Simulation summary

| Compound | Symmetry | System | Theory | Remark | Result |
|---|---|---|---|---|---|
| AlMe2(OiPr) adsorbed on Si(111), with one Cl on each top Si atom | - | coverage 0.87 per nm², reacted: split into AlC4H10OCl (with Cl from the surface, unbound) and CH3 (on Si), 1 Al-C bond opened | r2SCAN+rVV10 | not checked against measurements; counts from the monomer, though the vapour can be largely dimers; other products may be lower | reaction energy for chemisorption from the gas, with reaction at the surface (negative = exothermic) -1.49 eV |
| amorphous indium-gallium oxide (3:1 In:Ga) | - | In atom (bonded to 6 O at 2.11 to 2.31 Å), non-defective cell, melt-quench realization 8 | r2SCAN with semicore states | such values missed their lab check, which had only other elements; a learned potential made the glass | QCC C_Q for In-115 138 MHz |
| α-cristobalite SiO2(101) surface with 4.9 single silanol groups per nm² | - | band of the antisymmetric C-H stretch of CH3 bonded to C (the higher in wavenumber of 2 such; one mode per cell) at the reacting site after the step O-MoCl4* + BEt3 → O-MoEtCl3* + BEt2Cl (earlier: MoCl5 binds at O-H and loses Cl as HCl), simulation cell of 1.6 nm² | GGA-PBEsol | not checked against measurements; the product may have lower forms | integrated IR absorption intensity per cell, polarised along the surface normal 0.3 km/mol |
| Ga–As bond cleavage in GaCl2(H2O)-AsH2 (a cluster model of GaAs) by HCl in aqueous solution | - | 3 additional explicit water molecules, 1 M preassociated etchant, incoming ligand binds to the metal first | r2SCAN-D4/SMD//B3LYP-D4 | this method missed its lab check; includes the metal's uptake of water; the metal may hold too few waters | G(INT2) − G(separated reactants) at 25 °C (bond intact, new non-aqua ligand on the metal) 2.1 kJ/mol |
| AuAl2 | No. 225 | hafnium atom occupying a gold lattice site | r²SCAN | not checked against measurements | Hf impurity formation energy, referenced to bulk Hf and bulk Au 3.91 eV |
| the gas-phase protolysis MoI4 + HCOOH → Mo(HCOO)I3 + HI | - | - | ωB97M-V//ωB97X-D3(BJ) | this method missed its lab check on transition metals' reaction enthalpies | ΔH of reaction at 298 K 20.8 kJ/mol; Gibbs free energy of reaction at 100 °C and 1 bar 23.1 kJ/mol; Gibbs free energy of reaction at 200 °C and 1 bar 23.2 kJ/mol; Gibbs free energy of reaction at 300 °C and 1 bar 23.0 kJ/mol; Gibbs free energy of reaction at 400 °C and 1 bar 22.6 kJ/mol |
| TiN(001)/m-ZrO2(010)/TiN(001) (+5.5 O/nm²) | - | N atom (bonded to 1 C at 1.32 Å and 5 Ti at 2.26 to 2.46 Å; bonded to the added C; in the electrode's outer plane) at interstitial C (1.3 Å outside the electrode's outer plane) in a stack | PBEsol ΔSCF on r2SCAN geometries | atoms' shifts narrowly missed their lab check; one small model of the interface | N 1s chemical shift relative to the same atom in the absence of the defect 1.60 eV; initial-state term of ΔEB(N 1s) relative to the same atom in the defect-free model 0.91 eV; final-state relaxation contribution to the N 1s BE shift vs. the same atom with no defect 0.69 eV |
| H adatom on Al/Ir-terminated IrAl(110) with 2.9 N(CH3)2 per nm² preadsorbed | - | A = 1.02 nm² | rev-vdW-DF2 | - | nearest-neighbour H_ads–Ir_surf distance 1.63 Å |